Computed values

* single Bi atom on freestanding 1H-phase WSe₂ monolayer with both Se atoms removed from each of two neighbouring columns, at the relaxed adatom position: r²SCAN+rVV10 (remark: this method missed its lab check) distance from the sheet's mid-plane 2.26 Å
* single Ni atom on freestanding pristine monolayer GaSe, at the relaxed adatom position: r²SCAN+rVV10 (remark: this method missed its lab check) distance from the sheet's mid-plane 2.00 Å
* one Ni atom on free-standing monolayer 1T-TiS2 with two S vacancies, one in each face and as close as they can be, at the transition state for passing through: r²SCAN+rVV10 distance from the sheet's mid-plane 2.24 Å, Bader charge of Ni 0.37 e, shortest Ni-S distance 2.12 Å, shortest Ni-Ti distance 2.30 Å, deformation energy of the sheet -0.10 eV
* one nickel atom on an unsupported, defect-free monolayer of 1T-HfS₂, at the relaxed adatom position: r²SCAN+rVV10 (remark: this method missed its lab check) distance from the sheet's mid-plane 1.82 Å
* lone tin adatom on suspended monolayer 1H-MoSe₂ with one Mo vacancy and its entire first Se coordination shell of six atoms also vacant, at the relaxed adatom position: r²SCAN+rVV10 (remark: this method missed its lab check) distance from the sheet's mid-plane 0.01 Å
* isolated Hf atom on unsupported graphene with a tetravacancy centred on one C site, its three neighbours also missing, at the relaxed adatom position: r²SCAN+rVV10 (remark: this method missed its lab check) distance from the sheet's mid-plane 0.23 Å
* isolated Cr atom on substrate-free 1H-WS₂ single layer with a through-thickness S divacancy, one S atom missing from each face at the same lateral site, transition state for permeation through the layer: r²SCAN+rVV10 distance from the sheet's mid-plane 0.43 Å, Bader charge of Cr 0.22 e, shortest Cr-W distance 2.12 Å, shortest Cr-S distance 2.58 Å, deformation energy of the sheet 3.88 eV
* lone Hf atom on a substrate-free h-BN monolayer having a single vacancy at an B site, at the relaxed adatom position: r²SCAN+rVV10 (remark: this method missed its lab check) distance from the sheet's mid-plane 1.39 Å
* lone strontium atom on a free-standing one-layer 1T-SnS₂ membrane with two S vacancies, one in each face and as near each other as possible, at its energetically most favourable site: r²SCAN+rVV10 distance from the sheet's mid-plane 0.58 Å, Bader charge of Sr 1.51 e, Hirshfeld moment of Sr 0.00 μB, net spin moment 0 μB, shortest Sr-S distance 2.81 Å, shortest Sr-Sn distance 3.35 Å
* single V atom on freestanding 1H-phase MoSe₂ monolayer with two Se vacancies on opposite faces at nearest sites, transition state for permeation through the layer: r²SCAN+rVV10 distance from the sheet's mid-plane 0.06 Å, Bader charge of V 1.04 e, Hirshfeld moment of V 0.67 μB, net spin moment 1 μB, shortest V-Mo distance 2.13 Å, shortest V-Se distance 2.34 Å
* single Mo atom on freestanding pristine monolayer GaS, at the relaxed adatom position: r²SCAN+rVV10 (remark: this method missed its lab check) distance from the sheet's mid-plane 4.32 Å
* single Bi atom on freestanding pristine monolayer GaS, at the relaxed adatom position: r²SCAN+rVV10 (remark: this method missed its lab check) distance from the sheet's mid-plane 5.49 Å
* single chromium adatom on a suspended pristine graphene membrane, at the relaxed adatom position: r²SCAN+rVV10 (remark: this method missed its lab check) distance from the sheet's mid-plane 2.36 Å
* one Sc atom on a free-standing 1H-WS₂ sheet with an isolated W vacancy, at the relaxed adatom position: r²SCAN+rVV10 (remark: this method missed its lab check) distance from the sheet's mid-plane 0.00 Å
* isolated Y adatom on free-standing graphene containing a Stone-Wales defect, transition state for permeation through the layer: r²SCAN+rVV10 (remark: the atom heals the defect) distance from the sheet's mid-plane 0.14 Å, Bader charge of Y 1.91 e, Hirshfeld moment of Y 0.01 μB, net spin moment 1 μB, shortest Y-C distance 2.14 Å, deformation energy of the sheet 9.56 eV
* Mo (single atom) / free-standing pristine 1L 1H-TaS₂, transition state for permeation through the layer: rev-vdW-DF2 distance from the sheet's mid-plane 1.06 Å, Bader charge of Mo 0.88 e, Hirshfeld moment of Mo 0.00 μB, net spin moment 0 μB, shortest Mo-S distance 2.20 Å, shortest Mo-Ta distance 2.76 Å
* single Sn atom on freestanding graphene with a divacancy whose 4 edge carbons each bind a single H, transition state for permeation through the layer: r²SCAN+rVV10 distance from the sheet's mid-plane 0.01 Å, Bader charge of Sn 1.55 e, Hirshfeld moment of Sn 0.00 μB, net spin moment 0 μB, shortest Sn-C distance 2.20 Å, deformation energy of the sheet 6.31 eV
* one Zn atom on a free-standing 1H-WS₂ sheet with an isolated W vacancy, at the relaxed adatom position: r²SCAN+rVV10 (remark: this method missed its lab check) distance from the sheet's mid-plane 0.00 Å
* Ga adatom on free-standing graphene with a 21.8° tilt grain boundary of pentagon-heptagon pairs, at the relaxed adatom position: r²SCAN+rVV10 (remark: this method missed its lab check) distance from the sheet's mid-plane 2.20 Å
* lone yttrium adatom on suspended monolayer 1H-WS₂ with one W vacancy and its entire first S coordination shell of six atoms also vacant, at the relaxed adatom position: r²SCAN+rVV10 (remark: this method missed its lab check) distance from the sheet's mid-plane 1.08 Å
* one platinum atom on an unsupported, defect-free monolayer of 1T-HfSe₂, at the relaxed adatom position: r²SCAN+rVV10 (remark: this method missed its lab check) distance from the sheet's mid-plane 1.66 Å
* single Ni atom on freestanding 1H-phase WS₂ monolayer with both S atoms removed from each of two neighbouring columns, transition state for permeation through the layer: r²SCAN+rVV10 distance from the sheet's mid-plane 0.10 Å, Bader charge of Ni -0.54 e, shortest Ni-W distance 2.18 Å, deformation energy of the sheet 2.83 eV
* isolated W atom on substrate-free 1H-MoS₂ single layer with a through-thickness S divacancy, one S atom missing from each face at the same lateral site, transition state for permeation through the layer: r²SCAN+rVV10 distance from the sheet's mid-plane 0.43 Å, Bader charge of W 0.26 e, Hirshfeld moment of W 0.00 μB, net spin moment 0 μB, shortest W-Mo distance 2.22 Å, shortest W-S distance 2.65 Å
* isolated Cr atom on substrate-free 1H-WSe₂ single layer with a through-thickness Se divacancy, one Se atom missing from each face at the same lateral site, transition state for permeation through the layer: r²SCAN+rVV10 (remark: the top is a crossing of two electronic states) distance from the sheet's mid-plane 0.41 Å, Bader charge of Cr 0.27 e, Hirshfeld moment of Cr 1.66 μB, net spin moment 2 μB, shortest Cr-W distance 2.19 Å, shortest Cr-Se distance 2.66 Å
* one sodium atom on an unsupported, defect-free monolayer of 1T-SnS₂, transition state for permeation through the layer: r²SCAN+rVV10 distance from the sheet's mid-plane 0.52 Å, Bader charge of Na 0.83 e, shortest Na-S distance 2.63 Å, shortest Na-Sn distance 2.71 Å, deformation energy of the sheet 3.45 eV
* K (single atom) / free-standing pristine 1L 1H-WS₂, at the relaxed adatom position: r²SCAN+rVV10 (remark: this method missed its lab check) distance from the sheet's mid-plane 4.04 Å
* one Ir atom on free-standing monolayer 1T-HfSe2 with two Se vacancies, one in each face and as close as they can be, at the transition state for passing through: r²SCAN+rVV10 distance from the sheet's mid-plane 0.25 Å, Bader charge of Ir -1.23 e, shortest Ir-Hf distance 2.45 Å, deformation energy of the sheet 0.68 eV
* one Au atom on free-standing graphene with a divacancy, where it lands: r²SCAN+rVV10 (remark: this method missed its lab check) distance from the sheet's mid-plane 0.09 Å
* one Ni atom on free-standing monolayer 1H-TaS2 with one Ta vacancy, at its deepest site: rev-vdW-DF2 distance from the sheet's mid-plane 0.24 Å, Bader charge of Ni 0.44 e, Hirshfeld moment of Ni 0.00 μB, net spin moment 0 μB, shortest Ni-S distance 2.25 Å, shortest Ni-Ta distance 2.92 Å
* one Ne atom on free-standing pristine graphene, at the transition state for passing through: r²SCAN+rVV10 (remark: bonds of the sheet break open) distance from the sheet's mid-plane 0.00 Å, Bader charge of Ne -0.02 e, shortest distance from the guest Ne to the sheet's C 1.79 Å, widening of the opening (mean in-plane move of the nearest atoms away from the guest) 0.21 Å, largest displacement of an atom of the sheet 1.45 Å, deformation energy of the sheet 11.21 eV
* one Cr atom on free-standing pristine monolayer 1T-PtSe2, at the transition state for passing through: r²SCAN+rVV10 distance from the sheet's mid-plane 0.01 Å, Bader charge of Cr 1.16 e, Hirshfeld moment of Cr 2.87 μB, net spin moment 2 μB, shortest Cr-Se distance 2.34 Å, shortest Cr-Pt distance 2.50 Å
* single Zr adatom on freestanding monolayer graphene with a divacancy edged by 4 alternating N and O dopants, transition state for permeation through the layer: r²SCAN+rVV10 distance from the sheet's mid-plane 0.80 Å, Bader charge of Zr 1.83 e, shortest Zr-O distance 2.03 Å, shortest Zr-N distance 2.08 Å, shortest Zr-C distance 2.56 Å, deformation energy of the sheet 2.22 eV